Computed values

## gas-phase reaction Co(acac)(CO)2 → Co(acac)(CO) + CO, acac: acetylacetonato
a collision-limit estimate on CCSD(T)//PBE0-D3(BJ) results
remark: not checked against measurements; a ground state's spin is unsure; the program warned about an electronic state
upper-bound log10 k(p→∞) at 200 °C, with k in s⁻¹: 7.4
upper-bound log10 k(p→∞) at 300 °C, with k in s⁻¹: 9.2
upper-bound log10 k(p→∞) at 400 °C, with k in s⁻¹: 10.4

## asymmetric 50.1° grain boundary (2 -3 0)/(-2 8 -7) (Σ39) in CsCl-type NiAl
LAK + Landauer transport results
remark: the same calculation in r2SCAN missed its lab check on pure metals' clean boundaries; a form of nearly equal energy has another resistance
specific resistance: 0.789 fΩ m²
mean electron reflectivity seen from the (2 -3 0) grain: 44.4 %
mean electron reflectivity seen from the (-2 8 -7) grain: 45.4 %
Landauer conductance divided by cross-sectional area: 0.5685 ×10¹⁵ S/m²

## (2×1) Si(001) with Cl termination everywhere else, band of the Si-Se stretch of SeH bonded to Si (mixed with the motion of the slab's own bonds; one mode per cell) at the reacting site after the step H2Se(g) → SeH* + H* (at the two atoms of one dimer (bare Si and bare Si)), computational cell 2.4 nm² in area
GGA-PBEsol results
remark: the product may have lower forms
harmonic wavenumber: 431 cm⁻¹

## substitutional N at the O site in a-InGaZnO with In:Ga:Zn = 10:1:1, at the position of a host O atom formerly bound to In (2.09 Å), In (2.15 Å) and In (2.18 Å)
HSE results
remark: a learned potential made the glass; not checked against measurements, and a related check on crystals missed; one site in one model
reaction energy for filling the oxygen vacancy with ½N$_{2}$ (charge state 0 → -1, Fermi level at the CBM, negative if favorable): 0.94 eV
reaction energy for filling the oxygen vacancy with ½N$_{2}$ (charge state +2 → -1, Fermi level at the CBM, negative if favorable): 1.33 eV

## an adlayer of atomic P on Rh(111), 1.01 nm² cell
rev-vdW-DF2 results
ΔE$_{f}$ per adsorbate at 1.0 nm^-2 vs. PH$_{3}$(g) and H$_{2}$(g), mean: -2.26 eV
ΔE$_{f}$ per adsorbate at 4.0 nm^-2 vs. PH$_{3}$(g) and H$_{2}$(g), mean: -2.23 eV
ΔE$_{f}$ per adsorbate at 6.0 nm^-2 vs. PH$_{3}$(g) and H$_{2}$(g), mean: -2.17 eV
ΔE$_{f}$ per adsorbate at 7.9 nm^-2 vs. PH$_{3}$(g) and H$_{2}$(g), mean: -2.03 eV
ΔE$_{f}$ per adsorbate at 9.9 nm^-2 vs. PH$_{3}$(g) and H$_{2}$(g), mean: -1.74 eV
ΔE$_{f}$ per adsorbate at 11.9 nm^-2 vs. PH$_{3}$(g) and H$_{2}$(g), mean: -1.47 eV

## amorphous multicomponent oxide with In, Ga and Zn cations in a mole ratio of 5:1:3, O atom (bonded to 4 In at 2.14 to 2.26 Å), defect-free, melt-quenched sample 2
r²SCAN with semicore states results
remark: such values missed their lab check; a learned potential made the glass
electric quadrupole coupling constant C_Q of the O-17 nucleus: -2.60 MHz

## gas-phase formation of Nb(HCOO)F$_{4}$ and HF from NbF$_{5}$ and HCOOH by protonolysis
CCSD(T)//ωB97X-D3(BJ) results
remark: the same calculation in ωB97M-V missed its lab check on activation energies; the saddle lies below the separated products; its basis overbinds saddles with such heavy atoms, so the barrier is probably too low
ΔH‡ (298 K, singlet path, vs. separated reactants): -11.1 kJ/mol

## m-HfO$_{2}$, Al interstitial, in the lowest-lying minimum on its diffusion path
GGA-PBEsol results
remark: not checked against measurements
lowest principal value of the elastic dipole tensor for q = +3, E$_{F}$ = E$_{VBM}$ (positive = expansive): -3.5 eV
middle eigenvalue of the elastic dipole tensor, charge state +3, E$_{F}$ at the valence band maximum (positive for lattice expansion): 7.7 eV
largest principal value of the elastic dipole tensor in charge state +3 with the Fermi level at the VBM (positive for lattice expansion): 19.0 eV

## germanium–hydrogen bond cleavage by HF in aqueous media for germanium modeled as a GeH(GeH$_{3}$)$_{2}$–H cluster, 4 more waters included explicitly, 1 mol dm⁻³ etchant, proceeds directly with no adduct
ωB97M-V/SMD//B3LYP-D4 results
remark: this method missed its lab check; the change with temperature is unreliable; ωB97M-V's barriers for Ge and SiGe are far above those from measured etch rates
ΔG‡(80 °C, largest rise from reactants or any earlier minimum): 153.3 kJ/mol
log10(k$_{Eyring}$/s⁻¹) per bond at 80 °C with 1 mol/L etchant: -9.8

## Nb in Im-3m, #229, Li on a lattice site
RPBE + defect scattering theory results
dilute-limit defect resistivity per at.%: 3.82 μΩ cm per at.%

## amorphous multicomponent oxide with In, Ga and Zn cations in a mole ratio of 3:1:1, O atom (bonded to 2 Ga and 1 Zn; 3.47 Å from the defect) at an O vacancy holding two H (charge 0; as two H on metals; the missing O was bonded to 1 In and 3 Zn; nearest metals Zn at 1.9 Å, Zn at 2.1 Å, In at 2.1 Å, Zn at 2.8 Å and Zn at 3.3 Å)
r²SCAN results
remark: such values missed their lab check; a learned potential made the glass
electric quadrupole coupling constant C_Q of the O-17 nucleus: 4.36 MHz
η (EFG): 0.38

## substitutional Cl at the O site in a-InGaZnO with In:Ga:Zn = 3:2:1, site-averaged value
r²SCAN results
remark: a learned potential made the glass; not checked against measurements
reaction energy for filling the oxygen vacancy with ½Cl$_{2}$ (charge state 0 → +1, Fermi level at the CBM, negative if favorable): -2.25 eV
reaction energy for filling the oxygen vacancy with ½Cl$_{2}$ (charge state +2 → +1, Fermi level at the CBM, negative if favorable): -1.79 eV